First-principles data

When Sr2Hf3S8 [C2/m] (pressure: 4 GPa) is calculated with DFT-r2SCAN, the lattice parameter a is 13.95 Å, the b is 7.385 Å, the lattice parameter c is 6.385 Å, the calculated density is 5.143 g/cc, the nearest-neighbor distance averaged over all atoms is 2.546 Å and the d_min(S–first shell) is 2.461 Å.
We ran HSE12s+SOC on Sr2Ni2Ru2Si3Ge [C2] (+1.5% biaxial strain in the (001) plane) and found that its DOS within ~0.2 eV of EF is 0.243 states/eV per atom, its strain energy per atom is 4.573 meV per atom and its avg. in-plane stress (+ = tension) is 2.679 GPa.
We ran DFT-HSE06 on TaZrCN [R3m] and found that its theoretical E_gap is 0.00 eV.
When ordered CdSe0.25Te0.75 [Pm] (under biaxial strain of -1% in the (001) plane) is calculated with bond-order (force field), the volume per atom is 31.9 A^3/atom.
When Mg3Cu2In [P4/mmm] (cell parameters taken from Mg3Pd2In) is calculated with DFT-HSE06, the DOS within ~0.2 eV of EF is 0.266 states/eV per atom.
We ran DFT-r2SCAN on TaZr3Mo3Al [R3] (remark: doubtful) and found that its ab-plane electron-phonon resistivity at room temperature is 145.2 μΩ·cm, its phonon-limited resistivity along the c axis at room temperature is 183.4 μΩ·cm, its λ is 0.977 and its mean free path of electrons at room temperature is 1.370 nm.
When Be2SbN3 [Cmc21] is calculated with DFT-PBEsol (remark: without LO-TO splitting), the highest phonon wavenumber at q = 0 (without LO–TO splitting) is 760 cm⁻¹.
We ran PET-OMAD-S (machine-learned potential) on HgInSbSe [R3m] and found that its ΔEf is -0.16 eV/atom.